Simulation summary

compound; symmetry; case; functional; result
CsCu5P2Pt; P4/mmm, tetragonal; -; PBEsol; "crystal density 7.39 g/cm3; energy relative to competing phases 68 meV/atom; DOS at E_F 0.24 per eV per atom"
ZrRuB; Pmma; (210) surface; PBEsol; WF 3.60 eV
Hf12N7Zr; R-3, rhombohedral; point defect V_N^{0}, N-rich; r²SCAN; energy of formation 3.73 eV
Ni2Pt10TiZn3; P4/mmm, tetragonal; -; r²SCAN; magnetic moment per atom 0.00 μ_B/atom